Computed values

Hf2TiSe6 in R-3
functional: HSE06+D3
calculated direct band gap: 1.404 eV

In3GaSbAs3 in R3m, at 4 GPa
functional: DFT-HSE06
calculated direct band gap: 0.723 eV